Simulation summary

r²SCAN gives vacancy-mediated migration of Ag in ZrC [Fm-3m] (on Zr's site, paired with a vacancy of Zr) (remark: not checked against measurements; a lower resting form isn't counted; an upper bound; a lower path may be missing; activation energies built on it missed their lab check) a 3D migration barrier of 4.20 eV and an energy of the highest solute–vacancy exchange transition state above the lowest-energy solute–vacancy pair of 3.32 eV. optB86b-vdW on r²SCAN geometries gives Cd_i diffusion in NiSi2 [Fm-3m] (remark: not checked against measurements) a 3D migration barrier of 1.69 eV and a solution energy at the highest saddle point, relative to bulk Cd of 6.10 eV. PBEsol predicts that vacancy-mediated C diffusion on the N sublattice in WC-type TaN (path: the lowest for long-range travel within one plane) (remark: a doubtful electronic state; not checked against measurements) has a diffusion energy barrier of 4.13 eV.